DFT results

ωB97M-V//ωB97X-D3(BJ) gives gaseous ScPhCl2 (name: dichloro(phenyl)scandium) a contribution of scandium 3d atomic orbitals to the molecular orbital holding the excess electron in the rearranged anion of 60 %, a contribution of scandium 4s atomic orbitals to the molecular orbital holding the excess electron in the rearranged anion of 24 %, a proportion of the rearranged anion's extra-electron orbital not accounted for by shells occupied in the isolated atoms of 16 % and a spatial extent (rms radius) of the excess-electron orbital in the anion at its rearranged geometry of 1.6 Å.